DFT results

When ordered Pt3In0.5Al0.5 [No. 123] is calculated with hybrid DFT (HSE06), the density of states within about 0.2 eV of the Fermi energy is 0.529 states/eV per atom.

We ran DFT (PBEsol) on W3Si5C8 [No. 156] and found that its atomic volume is 11.3 A^3/atom.

When CoNi7Si2Ge2 [No. 6] (+2% biaxial strain in the (010) plane) is calculated with DFT (PBEsol), the density of states within about 0.4 eV of the Fermi energy is 0.456 states/eV per atom, the ΔE vs. the undeformed cell is 6.569 meV atom⁻¹ and the average in-plane stress (σ_xx + σ_yy)/2 (tensile > 0) is 4.606 GPa.

We ran DFT (PBEsol) on Zr6RuCd2 [No. 189] (remark: without LO-TO splitting) and found that its top zone-centre optical mode is 196 1/cm.